| formula | space group | method | result |
|---|---|---|---|
| Ba4Pt2In3 | No. 12 | r²SCAN | plasma energy ħω_p 2.42 eV; rms band velocity at the Fermi level 4.01 ×10⁵ m/s; product of electrical resistivity ρ and carrier mean free path λ 36.7 ×10⁻¹⁶ Ω m²; ωp,min 1.86 eV; largest principal plasma frequency 3.12 eV; resistivity × MFP along the best axis 24.6 ×10⁻¹⁶ Ω m² |
| ordered Ba0.5Sr0.5Ni2Ge | No. 187 | r²SCAN | plasma energy ħω_p 4.89 eV; rms band velocity at the Fermi level 5.36 ×10⁵ m/s; product of electrical resistivity ρ and carrier mean free path λ 11.9 ×10⁻¹⁶ Ω m²; ωp,min 0.69 eV; largest principal plasma frequency 5.97 eV; resistivity × MFP along the best axis 8.05 ×10⁻¹⁶ Ω m² |
| FePd12Cu6 | No. 148 | r²SCAN | plasma energy ħω_p 3.57 eV; rms band velocity at the Fermi level 3.39 ×10⁵ m/s; product of electrical resistivity ρ and carrier mean free path λ 17.9 ×10⁻¹⁶ Ω m²; ωp,min 3.09 eV; largest principal plasma frequency 4.38 eV; resistivity × MFP along the best axis 12.6 ×10⁻¹⁶ Ω m² |
| YSc2SnN | P4/mmm | r²SCAN | plasma energy ħω_p 3.73 eV; rms band velocity at the Fermi level 3.85 ×10⁵ m/s; product of electrical resistivity ρ and carrier mean free path λ 13.9 ×10⁻¹⁶ Ω m²; ωp,min 3.70 eV; largest principal plasma frequency 3.80 eV; resistivity × MFP along the best axis 13.3 ×10⁻¹⁶ Ω m² |
| CrV2Te6 | No. 12 | r2SCAN+rVV10 | plasma energy ħω_p 2.61 eV; rms band velocity at the Fermi level 4.30 ×10⁵ m/s; product of electrical resistivity ρ and carrier mean free path λ 36.2 ×10⁻¹⁶ Ω m²; ωp,min 1.97 eV; largest principal plasma frequency 2.95 eV; resistivity × MFP along the best axis 29.2 ×10⁻¹⁶ Ω m² |
| Sc2NbCo5B2 | No. 127 | r²SCAN | plasma energy ħω_p 2.65 eV; rms band velocity at the Fermi level 3.06 ×10⁵ m/s; product of electrical resistivity ρ and carrier mean free path λ 24.6 ×10⁻¹⁶ Ω m²; ωp,min 1.92 eV; largest principal plasma frequency 3.71 eV; resistivity × MFP along the best axis 15.1 ×10⁻¹⁶ Ω m² |
| ZrRh3Al2 | P4/mmm | r²SCAN | plasma energy ħω_p 5.15 eV; rms band velocity at the Fermi level 6.03 ×10⁵ m/s; product of electrical resistivity ρ and carrier mean free path λ 12.5 ×10⁻¹⁶ Ω m²; ωp,min 4.90 eV; largest principal plasma frequency 5.61 eV; resistivity × MFP along the best axis 11.1 ×10⁻¹⁶ Ω m² |
| SrRhPtGa2 | No. 129 | r²SCAN | plasma energy ħω_p 4.41 eV; rms band velocity at the Fermi level 6.05 ×10⁵ m/s; product of electrical resistivity ρ and carrier mean free path λ 15.8 ×10⁻¹⁶ Ω m²; ωp,min 3.16 eV; largest principal plasma frequency 4.91 eV; resistivity × MFP along the best axis 12.8 ×10⁻¹⁶ Ω m² |
| NbCoRu2 | No. 123 | r²SCAN | plasma energy ħω_p 5.41 eV; rms band velocity at the Fermi level 4.15 ×10⁵ m/s; product of electrical resistivity ρ and carrier mean free path λ 7.66 ×10⁻¹⁶ Ω m²; ωp,min 5.15 eV; largest principal plasma frequency 5.89 eV; resistivity × MFP along the best axis 6.24 ×10⁻¹⁶ Ω m² |
| Co3Ir | No. 62 | r²SCAN | plasma energy ħω_p 4.18 eV; rms band velocity at the Fermi level 3.27 ×10⁵ m/s; product of electrical resistivity ρ and carrier mean free path λ 10.8 ×10⁻¹⁶ Ω m²; ωp,min 4.03 eV; largest principal plasma frequency 4.30 eV; resistivity × MFP along the best axis 10.1 ×10⁻¹⁶ Ω m² |
| CrMo2S4 | No. 15 | r²SCAN | plasma energy ħω_p 1.12 eV; rms band velocity at the Fermi level 2.11 ×10⁵ m/s; product of electrical resistivity ρ and carrier mean free path λ 88.2 ×10⁻¹⁶ Ω m²; ωp,min 0.95 eV; largest principal plasma frequency 1.22 eV; resistivity × MFP along the best axis 75.2 ×10⁻¹⁶ Ω m² |
| Y6In2CO | No. 225 | r²SCAN | plasma energy ħω_p 3.04 eV; rms band velocity at the Fermi level 4.40 ×10⁵ m/s; product of electrical resistivity ρ and carrier mean free path λ 23.4 ×10⁻¹⁶ Ω m² |